Within kinetic Monte Carlo on the mean of r2SCAN and BEEF-vdW, O* on Pt_ML/Ir(111) after O2 exposure (3 L, T = 400 K) is found to have a θO of 0.00 ML.

Within r2SCAN (PySCF), the reaction in which GeH2 inserts into the bond between H3Si and NH2 is found to have a binding energy of the pre-reaction complex of 86.72 kJ/mol, an insertion barrier relative to separated reactants of -15.22 kJ/mol and a ΔEr of -120.56 kJ/mol.

Within PET-MAD (a learned potential), N diffusion via Si²⁺-Si²⁺-CH2 at a SiO2/Si(110) interface strained by +4.4% (CH2 substituted for O, model A, entry 71: d(Si-Si) = 2.34 Å, ∠Si-O-Si = 157°) is found to have a reaction energy of the hop of 1.10 eV and a diffusion barrier of 2.33 eV.

the Si³⁺–Si³⁺–O jump of B in model B of the SiO2/Si(001) interface (entry 68, 2.26 Å Si–Si bond, 167° Si–O–Si angle) was studied in PET-MAD (a learned potential), where its reaction energy of the hop equals -2.37 eV and its diffusion barrier equals 0.846 eV.